r2SCAN+rVV10 gives Fm-3m ZrC(100) on Fm-3m ZrB12(100) a work of separation of 3.15 J/m², a shortest distance across of 1.56 Å and a contact potential of -0.957 eV. r2SCAN+rVV10 gives Fm-3m Ir(100) on Pm-3m ScPd3(100), fit 2 a work of separation of 5.60 J/m², a shortest distance across of 2.80 Å and a contact potential of 1.55 eV.